Computed values

r2SCAN meta-GGA gives GaFe5 [No. 65] an atomic volume of 12.1 Å³ per atom.